First-principles data

Task: estimate the GFN1-xTB (tight binding) result for Al2 As3 Ga2 P1 (Cm) (-2% axial strain in the [100] direction).
Answer: strain energy per atom 2.799 meV per atom and σ_uniaxial (tensile > 0) -2.006 GPa

Q: What does PET-OMat-S (machine-learned potential) give for B1 Co2 Ni1 (Pnma) (under biaxial strain of +2.25% in the (001) plane)?
A: The strain energy per atom is 8.752 meV per atom and the avg. in-plane stress (+ = tension) is 6.533 GPa.

Task: estimate the TPSS result for Bi2CuSn (C2/m) (at 0.5 GPa).
Answer: calculated band-gap energy 0.0 eV

Q: What does HSE06 give for Ba1 Hf1 O6 Sr1 Ti1 (Pmmm)?
A: The calculated band-gap energy is 3.8 eV.

Q: What does MACE-MPA-0 (machine-learned potential) give for ordered Ta0.25Nb0.75S2 (P2/m) (under biaxial strain of +0.75% in the (001) plane) (remark: doubtful: it relaxed to a cell whose proportions differ from the given one's by over 8%)?
A: The atomic volume is 21 A^3/atom.

Q: What does PBE+U give for Li2 Mg1 Mn3 O8 (R-3m)?
A: The cell parameter a is 5.822 angstrom and the cell length c is 14.69 angstrom.

Q: What does PBE+D3(BJ) give for a sheet of InAl2GaSe6 (+3.6% biaxial strain in its plane) (remark: doubtful)?
A: The CBM depth below vacuum is 5.5 eV.

In experiments on unstrained La1 Lu1 O3 (perovskite, Pnma), the optical gap is 5.6 eV.
Task: estimate the HSE06@PBE result for La1 Lu1 O3 (P3m1) (under biaxial strain of -0.8% in the (0001) plane).
Answer: calculated Eg^dir 6.132 eV